Computed values

The reaction Si-CH3 + H2O → Si-OH + CH4 of one molecule with one Si-CH3 bond in porous organosilicate glass (SiCOH) with a CH3:Si ratio of 2:3 (Si27C18O45H54 model) (at one 1.84 Å bond picked for a low transition state, with the attacked Si bonded to 3 O and 1 C, and the leaving C to 3 H and 1 Si at angles of 110°, 111° and 111° to the bond, with the molecule beside it, before it reacts) was studied in r2SCAN+rVV10 (remark: the glass is a bond-switching model), where its distance of the departing carbon atom from the attacked silicon atom equals 1.84 Å, its distance of the molecule's oxygen atom from the attacked silicon atom equals 3.70 Å, its interatomic distance between the reacting molecule's O and the migrating H equals 0.97 Å and its C···H distance (leaving atom to transferred atom) equals 4.19 Å.

Within r2SCAN+rVV10, the reaction Si-C + HF → Si-F + H-C of one molecule with one Si-C bond in hydrogenated amorphous silicon carbonitride (SiCN:H) with 21% H (modelled as Si46N32C26H28) (at one 1.91 Å bond picked for a low product, with the attacked Si bonded to 2 N and 2 C, and the leaving C to 1 H and 3 Si at angles of 84°, 114° and 122° to the bond, with the molecule beside it, before it reacts) (remark: the glass is a bond-switching model) is found to have a distance of the departing carbon atom from the attacked silicon atom of 1.91 Å, a distance of the molecule's fluorine atom from the attacked silicon atom of 4.31 Å, an interatomic distance between the reacting molecule's F and the migrating H of 1.02 Å and a C···H distance (leaving atom to transferred atom) of 3.05 Å.